G0W0 from r2SCAN (with r2SCAN's spin-orbit coupling added) gives TlInS2 (thallium indium sulfide) (space group R-3m) a calculated energy difference between the lowest direct and fundamental quasiparticle gaps (G₀W₀ including spin–orbit coupling) of 0.55 eV.